Simulation summary

hexagonal gallium nitride, complex of lithium replacing gallium and germanium replacing gallium, charge 0, spin 1/2, about Cs symmetry, nucleus: Ga with 4 N at 1.93 to 1.95 Å, 1.94 Å from the atom with the most spin by DD-PBE0 on HSE06 geometries → ⁶⁹Ga quadrupole coupling constant 13.8 MHz, N↑ − N↓ in the atom's Voronoi cell -0.004 electrons
monoclinic gallium oxide, complex of sulfur replacing oxygen and carbon replacing oxygen, charge +1, spin 1/2, on the O site with 3 Ga at a mean 1.91 Å and the O site with 3 Ga at a mean 1.91 Å, about C1 symmetry, nucleus: Ga with 3 O at 1.82 to 1.88 Å and 1 C at 1.94 Å, 1.94 Å from the atom with the most spin by r2SCAN on HSE06 geometries (remark: this charge is never the stable one) → ⁶⁹Ga quadrupole coupling constant -30.6 MHz, N↑ − N↓ in the atom's Voronoi cell 0.007 electrons